DFT results

PBE0-D3(BJ) gives the gas-phase reaction HfCl(NH2)3 → HfCl(NH2)2 + NH2 (remark: not checked against measurements) a BDE_298 of 431.2 kJ/mol and a molar reaction entropy Δ_rS_m at 298 K and 1 bar of 165 J/(mol K). r2SCAN meta-GGA predicts that N_O point defect close to the interface of amorphous HfO2 on amorphous InGaZn4O7 (6.7 Å into the amorphous InGaZn4O7 from interface 1) (remark: one site in one model; the glass itself may hold the carrier; includes a wider rearrangement of the stack; the same calculation in HSE06 missed its lab check) has an Et − Ev (+3/+2), a-InGaZn4O7 of 0.30 eV, an Et − Ev (+2/+1), a-InGaZn4O7 of 0.77 eV, an Et − Ev (+2/0), a-InGaZn4O7 of 0.74 eV and an Et − Ev (+1/-1), a-InGaZn4O7 of 0.73 eV.